Computed values

Mg2AlGa3O8 (R-3m) was studied in PBEsol, where its polycrystalline longitudinal sound velocity equals 7.779 km s⁻¹, its transverse sound velocity vt of the polycrystalline aggregate equals 4.149 km s⁻¹ and its Debye temperature from elastic wave velocities equals 636.0 K.

Within r2SCAN, the Pd-Pt-Ni-Sn compound PdPt₅NiSn (Pmmm, #47) is found to have a ΔHf of -0.19 eV atom⁻¹.